Within r2SCAN, PaHfTc2 (space group Fm-3m) is found to have a specific surface energy of the easiest face in its most favourable termination of 1.39 J m-2 and a work function of the most stable termination of the lowest-energy surface of 3.54 eV.
Within r2SCAN, the Hf2Sb2H(20-1) surface (space group C2/m) is found to have a work function Φ of 4.17 eV.
ZrNF (space group Pmmn) was studied in HSE06, where its calculated minimum direct energy gap equals 3.12 eV and its bandgap calculated with spin–orbit coupling (SOC) equals 3.08 eV.
Eu3Tl2 (space group C2/c) was studied in r2SCAN+rVV10, where its total magnetic moment per atom equals 0.00 μB/atom.
Within r2SCAN+rVV10, MgIn2S4 (space group Fd-3m) is found to have a ΔE for the lowest-energy site swap of two unlike atoms of 0.23 eV.
the Zr2Zn3Al(0001) surface (space group R-3m) was studied in r2SCAN, where its r2SCAN-calculated energy of nondissociative adsorption of CH4 equals -0.26 eV.
Within the study of doping limits (r2SCAN+rVV10, against HSE06's band edges), MgZn3S4 (space group P-43m) is found to have an E_C − E_F at the n-type doping limit of 0.20 eV and a p-type doping limit above the VBM of -0.08 eV.
Within r2SCAN0, Zn8InTi7F48 (space group R-3) (remark: the magnetic order is undecided) is found to have a total magnetic moment per atom of 0.02 μB/atom.
Ca2BN (space group C2/m) was studied in r2SCAN, where its bulk modulus B equals 44 GPa.
Within a hydrogen-like model (on r2SCAN+rVV10's band mass), Hf on Bi's site in Bi2Se3 (space group R-3m) (remark: a hydrogen-like estimate) is found to have a donor level below the CBM (HSE06) of 0.00 eV and a HSE06-calculated depth ΔE of the deepest defect level from the closer of E_c and E_v of 0.00 eV.
An interstitial Al atom (Al_i) in Ruddlesden–Popper Sr4Ti3O10 was studied in r2SCAN (remark: may include the filling of a band), where its binding energy for single-Al insertion equals -2.05 eV and its insertion voltage for a single Al atom equals -0.68 V.
Within r2SCAN, TmHg (space group Pm-3m) (remark: 4f levels left out) is found to have a calculated energy gap of 0.00 eV.
the Ca3Pd3In(001) surface (space group Cmcm) was studied in RPA, on RPBE's structures, where its H adsorption energy (RPA) equals -0.56 eV.
Within derived from a search for surface states (r2SCAN), BeGeAsP (space group Cc) is found to have a bulk bandgap retention at the surface with a semilocal functional of 57 %.
Within r2SCAN, Ti4Rh4InSb3 (space group P-43m) is found to have a calculated energy gap of 0.00 eV.
Within PET-MAD, in a cluster expansion on structures that the potential relaxed and DFT didn't, Al4C2SeS (space group I-4) (pair: S Se) is found to have an antisite fraction at 1000 K from an MLIP-based cluster expansion of 50 % and an E_ord (MLIP-CE) of -2 meV per atom.
The (110) surface of FeZn (space group P4/mmm) was studied in r2SCAN, where its work function Φ equals 4.37 eV.
the LuAu2(110) surface (space group I4/mmm) was studied in r2SCAN, where its work function Φ equals 4.06 eV.
Within r2SCAN, CaYIr4 (space group F-43m) is found to have a cell volume per atom of 17.8 Å3/atom.
Ti4MnSb2 (space group I4/mcm) was studied in r2SCAN, where its bulk modulus B equals 84 GPa.
Br at infinite dilution in Ti2SiC MAX phase was studied in r2SCAN, where its heat of solution of bromine on the carbon sublattice equals 3.28 eV, its enthalpy of solution of Br substituting for C at the solubility limit equals 4.89 eV and its misfit volume of substitutional bromine on the carbon sublattice equals 14.1 Å3.
Within HSE06, FeSn(BO3)2 (space group R-3) (remark: the magnetic order is undecided) is found to have a highest magnetic moment on any atom of 3.53 μB, a μ_0M_s of 0.00 T and a min(E_non-FM) − E_FM of 0.0 meV per magnetic atom.
Within r2SCAN, the (121) surface of RhIr4 (space group I4/m) is found to have a work function Φ of 5.46 eV.
Within DD-RSH-CAM, CuPt-ordered GaAlAs2 (space group R3m) is found to have a calculated electronic band gap from the dielectric-dependent range-separated hybrid DD-RSH-CAM of 1.98 eV.